According to HSE06-D3(BJ)//r2SCAN+rVV10, the etch step (*O)SiF3 + ClF3(g) → *OClF2 + SiF4(g) (ClF3 breaking the last Si-O back bond; once the site has reacted with 1 HF) on a-SiO2 (4.1 F/nm²) (at the Si that starts bonded to F at 1.56, F at 1.57, F at 1.57 and O at 1.61 Å, whose 1.61 Å bond breaks, 1.45 nm² cell) (remark: not checked against measurements; one patch of a glass that a learned potential made; one site of one small amorphous model; other bonds change too; the surface is metastable, as it has a lower form) has an energy of reaction for infinitely separated reactants and products of 0.09 eV and an energy of the adsorbed products relative to the separated reactants of -0.26 eV.

At the RPBE//rev-vdW-DF2 level, decomposition of adsorbed Ru(C2H5)(CO)2 to adsorbed Ru(C2H5)(CO) and adsorbed CO on the Ru(10-15) surface (remark: this method puts whole depositions too far uphill) shows a ΔE_r (each adsorbed species calculated separately) of -0.17 eV.